rock-salt MgO, vacancy-mediated nitrogen diffusion on the oxygen sublattice, +1 charge state / CCSD(T) embedded in RPA+ (remark: this method missed its lab check) / 3D migration barrier: 2.50 eV
3C-SiC, migration of the nitrogen interstitial, +1 charge state, unpaired electrons: 2 / r²SCAN (remark: If the spin changes on the way, to 0 unpaired electrons, the barrier in r2SCAN could be as low as 1.42 eV; If the spin changes on the way, to 0 unpaired electrons, the barrier in HSE06 could be as low as 1.19 eV) / 3D migration barrier: 2.69 eV
ZrSiO4, Ni migration by the interstitial mechanism, zircon-type, charge 0 / r²SCAN (remark: this method missed its lab check) / barrier height for migration in the [0 0 1] direction: 0.04 eV
Ba2Mn2OSe2F2 (I4/mmm, No. 139), fluorine vacancy diffusion, ion charge: -1, path: the easiest / HSE06 on a learned potential's paths / barrier height for migration: 0.43 eV